Q: What does PBEsol give for TaMo3 (space group Fm-3m, cubic)?
A: The mass density is 12.30 g/cm³, the nearest-neighbor distance averaged over all atoms is 2.739 angstrom, the unit-cell edge length a is 6.326 angstrom, the average distance from Mo to its 8 nearest neighbors is 2.739 angstrom and the average distance from Ta to its 8 nearest neighbors is 2.739 angstrom.

Q: What does PBEsol give for PbHg2 (space group P6/mmm, hexagonal)?
A: The mass density is 13.30 g/cm³, the nearest-neighbor distance averaged over all atoms is 3.082 angstrom, the unit-cell edge length a is 5.074 angstrom, the c-axis length is 3.408 angstrom and the ⟨dNN⟩ (Pb site, 14-fold coordination) is 3.392 angstrom.

Task: estimate the r2SCAN result for NbRuRhCu (space group P4mm, tetragonal).
Answer: mass density 10.52 g/cm³, nearest-neighbor distance averaged over all atoms 2.625 angstrom, unit-cell edge length a 3.163 angstrom, c-axis length 5.684 angstrom and ⟨dNN⟩ (Cu site, 8-fold coordination) 2.615 angstrom

Task: estimate the PBEsol result for face-centered cubic Li.
Answer: mass density 0.572 g/cm³, nearest-neighbor distance averaged over all atoms 3.055 angstrom, unit-cell edge length a 4.320 angstrom and ⟨dNN⟩ (Li site, 12-fold coordination) 3.055 angstrom
In the lab, it shows a density of 0.5445 g/cm³ (ccp, 78 K) and a = 4.4 Å (fcc).